First-principles data

formula & symmetry & theory & incompressibility [GPa] \\
\hline
Au₆PdZn & I4/mmm, No. 139 & PBEsol & 171 \\
N₆Ta₅V & P6̄, No. 174 & PBEsol & 318 \\
Au₂CuZn & I4̄m2, No. 119 & MACE-MPA-0 (machine-learned potential) & 124 \\
PdScSn & F4̄3m, No. 216 & PBEsol & 105 \\
BeZn4STe4 & I-4 & MACE-MPA-0 (machine-learned potential) & 51 \\
KNaCu2Te2 & P-3m1 & PBEsol & 34 \\
CsRb₃Se₂ & P4̄m2, No. 115 & SevenNet-l3i5 (machine-learned potential) & 13 \\
HfN₃NbTi & I4mm, No. 107 & PBEsol & 286 \\